Simulation summary

| Formula | Symmetry | Functional | Heat of formation [eV per atom] |
|---|---|---|---|
| rubidium potassium mercury antimonide (RbKHgSb) | P6̄m2, no. 187 | PET-OMAD-S (machine-learned potential) | -0.32 |